Computed values

GGA-PBEsol predicts that Ni9Si2Sb in P4/mmm has a heat of formation of -0.41 eV per atom. GGA-PBEsol predicts that Cu4In4Te3SeS4 in P1 has a heat of formation of -0.34 eV per atom. SOGGA11 predicts that Ti4Cu2Al3Pt in Amm2 (remark: doubtful: it includes the strain energy of another functional's geometry) has a heat of formation of -0.41 eV per atom. r²SCAN gives Ga5NP3As in R3m a heat of formation of -0.35 eV per atom. r²SCAN gives Be2Pb2PAs3 in C2 a heat of formation of -0.11 eV per atom. SevenNet-l3i5 (machine-learned potential) gives Cs2SiH2F4 in C2/m a heat of formation of -2.21 eV per atom. r²SCAN predicts that YHf4Ru5 in P4/mmm has a heat of formation of -0.77 eV per atom. PET-OMat-S (machine-learned potential) predicts that NiAu4Zn3 in P4/mmm has a heat of formation of -0.16 eV per atom. GGA-PBEsol gives CuFeSb in R3m a heat of formation of 0.08 eV per atom. LDA predicts that NiCu2Si in I-4m2 (remark: doubtful: it includes the strain energy of another functional's geometry) has a heat of formation of -0.24 eV per atom. MACE-MPA-0+D3(BJ) (machine-learned potential) gives Ca3SiO in Imma a heat of formation of -1.63 eV per atom. SevenNet-0 (machine-learned potential) gives Pd2Ge in I4/mmm (remark: doubtful: it relaxed to a cell whose proportions differ from the given one's by over 8%) a heat of formation of -0.50 eV per atom.